Relaxed structures from a DFT study of ZrCl4 adsorbed on fluorinated MgO(111), with 13.1 bridging F per nm²

They can include metastable forms and reference structures, such as a clean host or a free molecule. Learned potentials proposed many of the starting structures, and made any amorphous part.

A slab (Cl4F24Mg36O24Zr), relaxed in r2SCAN+rVV10 with the first 24 atoms held:
89
Lattice="10.2758 0 0 -5.1379 8.8991 0 0 0 28" pbc="T T F"
F 3.424 0.003 5
F 8.561 0.003 5
F 0.855 1.486 5
F 5.992 1.486 5
F -1.715 2.969 5
F 3.424 2.969 5
F 0.855 4.452 5
F 5.992 4.452 5
F -1.714 5.936 5
F 3.424 5.936 5
F -4.283 7.419 5
F 0.855 7.419 5
Mg -0.002 0.003 5.961
Mg 5.136 0.003 5.961
Mg 2.567 1.486 5.961
Mg 7.705 1.486 5.961
Mg -0.002 2.969 5.961
Mg 5.136 2.969 5.961
Mg -2.571 4.452 5.961
Mg 2.567 4.452 5.961
Mg -0.002 5.936 5.961
Mg 5.136 5.936 5.961
Mg -2.571 7.419 5.961
Mg 2.567 7.419 5.961
O 1.711 0.003 7.176
O 6.849 0.003 7.177
O -0.858 1.486 7.177
O 4.28 1.486 7.177
O 1.71 2.969 7.177
O 6.849 2.969 7.177
O -0.858 4.452 7.176
O 4.279 4.452 7.177
O -3.427 5.936 7.177
O 1.711 5.936 7.176
O -0.858 7.419 7.177
O 4.28 7.419 7.177
Mg 3.422 0.003 8.388
Mg 8.562 0.002 8.388
Mg 0.854 1.485 8.388
Mg 5.992 1.485 8.386
Mg -1.714 2.969 8.386
Mg 3.422 2.969 8.388
Mg 0.854 4.453 8.388
Mg 5.991 4.454 8.386
Mg -1.714 5.936 8.388
Mg 3.422 5.935 8.388
Mg -4.283 7.419 8.388
Mg 0.855 7.418 8.388
O -0.001 0.003 9.599
O 5.137 0.005 9.601
O 2.566 1.486 9.599
O 7.705 1.486 9.598
O -0.004 2.969 9.601
O 5.136 2.969 9.598
O -2.571 4.452 9.598
O 2.566 4.453 9.599
O -0.002 5.936 9.598
O 5.137 5.934 9.601
O -2.571 7.42 9.599
O 2.567 7.418 9.599
Mg 1.71 0.003 10.817
Mg 6.849 0.003 10.816
Mg 4.279 1.487 10.817
Mg 9.417 1.486 10.817
Mg 1.707 2.969 10.813
Mg 6.848 2.97 10.8
Mg -0.859 4.453 10.816
Mg 4.279 4.452 10.816
Mg -3.427 5.935 10.817
Mg 1.711 5.936 10.817
Mg -0.857 7.422 10.813
Mg 4.281 7.416 10.813
F 3.424 0.004 11.776
F 0.852 1.486 11.777
F 5.996 1.492 11.778
F 3.417 2.97 11.767
F 8.553 2.97 11.777
F 5.995 4.446 11.778
F 0.853 4.452 11.776
F -1.712 5.941 11.767
F 3.424 5.935 11.777
F -4.284 7.418 11.776
F 0.854 7.42 11.776
F 3.426 8.897 11.767
Cl 8.011 1.105 14.724
Cl 4.652 2.895 14.724
Cl -2.395 4.909 14.724
Zr 6.848 2.969 15.481
Cl 6.848 2.969 17.803
